Calculated properties

Q: What does RPBE on r²SCAN geometries give for the recoil ejection of HfBr2 from the surface of m-HfO2(-111) surface, modified from bare by replacing O with 2 Br (5.3 nm⁻²) (kick along the outward surface normal applied to HfBr2 as a unit, 3 Hf-Br and 1 Hf-O surface bonds, Hf 2.07 Å beneath the topmost atom, 1.31 nm² supercell, T = 0 K) (remark: not checked against measurements)?
A: The frozen-atom removal energy (to take neutral HfBr2 far away with every atom frozen) is 9.63 eV.

Q: What does r²SCAN+rVV10 on r²SCAN geometries give for the recoil ejection of GeH2 from the surface of (100) face of Si0.5Ge0.5, 2×1 reconstructed and covered with one hydrogen per dimer atom, after gaining 2.4 HCl units per square nanometer (entire GeH2 fragment knocked perpendicularly away from the surface, initially held by 2 Ge–Si bonds with its Ge atom 3.18 Å lower than the highest atom, lateral cell area 1.22 nm², 0 K) (remark: not checked against measurements)?
A: The frozen-atom removal energy (to take neutral GeH2 far away with every atom frozen) is 4.82 eV.

Q: What does PBEsol on r²SCAN geometries give for the recoil ejection of Br from the surface of p(2×2)-reconstructed Si(100) slab (initially adsorbate-free, tilted dimers) with Br added at a surface density of 10.2 nm⁻² (outermost Br coordinated to 1 Si of the surface, kicked straight out along the normal, lateral cell area 1.18 nm², 0 K) (remark: the same calculation in r2SCAN missed its lab check on differences between elements' cohesive energies)?
A: The frozen-atom removal energy (to take neutral Br far away with every atom frozen) is 3.77 eV.

Task: estimate the RPBE on r²SCAN geometries result for the recoil ejection of InF from the surface of a-InGaZnO4 with OH (reconstructed), OH → F at 3.4 nm⁻² (kick along the outward surface normal applied to InF as a unit, 4 In-O and 1 In-F surface bonds, In 1.99 Å beneath the topmost atom, 1.16 nm² supercell, T = 0 K) (remark: not checked against measurements; a learned potential made the glass).
Answer: frozen-atom removal energy (to take neutral InF far away with every atom frozen) 6.03 eV

Q: What does r²SCAN+rVV10 on r²SCAN geometries give for the recoil ejection of Cl from the surface of α-quartz SiO2(0001) + 0.7 HCl nm⁻² (added to the bare, siloxane-closed surface) (outermost Cl coordinated to 1 Si of the surface, kicked straight out along the normal, lateral cell area 1.44 nm², 0 K) (remark: not checked against measurements)?
A: The frozen-atom removal energy (to take neutral Cl far away with every atom frozen) is 5.09 eV.